Calculated properties

| formula | space group | system | functional | result |
|---|---|---|---|---|
| trigonal NbGaN2 | P3m1, No. 156 | - | hybrid DFT (HSE06) | lowest optical phonon at the zone centre (negative if imaginary) 100.3 cm⁻¹ |
| tetragonal AgZr6Al | P4/mmm, No. 123 | - | hybrid DFT (HSE06) | lowest optical phonon at the zone centre (negative if imaginary) 90.35 cm⁻¹ |
| orthorhombic Si4C3Ge | Pmm2, No. 25 | -1% biaxial strain parallel to (001) | hybrid DFT (HSE06) | lowest optical phonon at the zone centre (negative if imaginary) 140.9 cm⁻¹ |
| orthorhombic MnCu5 | Cmmm, No. 65 | - | hybrid DFT (HSE06) | lowest optical phonon at the zone centre (negative if imaginary) 135.7 cm⁻¹ |
| tetragonal HfRu2B2 | I4/mmm, No. 139 | under 12 GPa pressure | PET-MAD-S 1.6 (machine-learned potential) | lowest optical phonon at the zone centre (negative if imaginary) 119.5 cm⁻¹ |
| tetragonal SrLa2O2F4 | I4/mmm, No. 139 | - | r2SCAN+D3(BJ) | lowest optical phonon at the zone centre (negative if imaginary) 43.85 cm⁻¹; mean electronic relative permittivity 3.240; long-wavelength refractive index (mean over directions) 1.800; birefringence (extraordinary less ordinary index) -0.041 |
| hexagonal close-packed Ru | - | +3% axial strain in the [0001] direction | DFT (PBEsol) | lowest optical phonon at the zone centre (negative if imaginary) 185.8 cm⁻¹ |
| monoclinic Nb8Ni3Ru | C2/m, No. 12 | - | PET-OMAD-S (machine-learned potential) | lowest optical phonon at the zone centre (negative if imaginary) 72.23 cm⁻¹ |
| stannite Cu2CdSnS4 | I-42m | - | BEEF-vdW | lowest optical phonon at the zone centre (negative if imaginary) 56.72 cm⁻¹ |
| monoclinic Pb2SiGe3 | Cm, No. 8 | under 2 GPa pressure | DFT (PBEsol) | lowest optical phonon at the zone centre (negative if imaginary) 33.71 cm⁻¹ |
| GaSeBr | P21/m | - | DFT (LDA) | lowest optical phonon at the zone centre (negative if imaginary) 44.53 cm⁻¹ |
| tetragonal BaAg3Ge | I4mm, No. 107 | - | PET-OMAD-S (machine-learned potential) | lowest optical phonon at the zone centre (negative if imaginary) 27.88 cm⁻¹ |
| Sr2NbO4 | I4/mmm | +2% uniaxial strain along [110], other dimensions held | DFT (r2SCAN) | lowest optical phonon at the zone centre (negative if imaginary) 78.30 cm⁻¹ |
| tetragonal BaMgAl | I4/mmm, No. 139 | -2% axial strain in the [110] direction | hybrid DFT (HSE06) | lowest optical phonon at the zone centre (negative if imaginary) 68.45 cm⁻¹ |
| ScNbP2 | R-3m | on the lattice of ScZrP2 | MACE-MPA-0 (machine-learned potential) | lowest optical phonon at the zone centre (negative if imaginary) 92.15 cm⁻¹ |
| BaHfAs2O8 | C2/m | - | DFT (r2SCAN) | lowest optical phonon at the zone centre (negative if imaginary) 26.82 cm⁻¹; mean electronic relative permittivity 3.041; long-wavelength refractive index (mean over directions) 1.744 |
| cubic MgCu4Al | F-43m, No. 216 | - | hybrid DFT (HSE06) | lowest optical phonon at the zone centre (negative if imaginary) 63.87 cm⁻¹ |
| trigonal Na3In3SeS5 | P31m, No. 157 | under 0.5 GPa pressure | DFT (PBEsol) | lowest optical phonon at the zone centre (negative if imaginary) 81.08 cm⁻¹ |
| monoclinic NaLi3Sr2S4 | Cm, No. 8 | in the unit cell of NaLi3Sr2Se4 | DFT (r2SCAN) | lowest optical phonon at the zone centre (negative if imaginary) 66.10 cm⁻¹; mean electronic relative permittivity 3.750; long-wavelength refractive index (mean over directions) 1.937 |
| tetragonal Hg4S3Se | I4/mmm, No. 139 | in the unit cell of Cd4S3Se | hybrid DFT (HSE06) | lowest optical phonon at the zone centre (negative if imaginary) 38.94 cm⁻¹ |
| monoclinic CaMn2Sb2 | P2_1/m, No. 11 | in the unit cell of CaMn2Bi2 | DFT (PBEsol) | lowest optical phonon at the zone centre (negative if imaginary) 57.46 cm⁻¹ |
| HfTiRuPtSb2 | Cc | +2.4% uniaxial strain along [010] | DFT (r2SCAN) | lowest optical phonon at the zone centre (negative if imaginary) 91.71 cm⁻¹ |
| trigonal CuGeBi | P3m1, No. 156 | - | PET-OMat-S (machine-learned potential) | lowest optical phonon at the zone centre (negative if imaginary) 66.96 cm⁻¹ |
| tetragonal Au2PtIn | I4/mmm, No. 139 | - | DFT (PBEsol) | lowest optical phonon at the zone centre (negative if imaginary) 55.39 cm⁻¹; resistivity from phonons at 300 K (in the basal plane) 11.69 μΩ cm; resistivity from phonons at 300 K (along c) 12.06 μΩ cm; electron-phonon coupling constant λ 0.486; electrons' mean free path at 300 K 8.714 nm |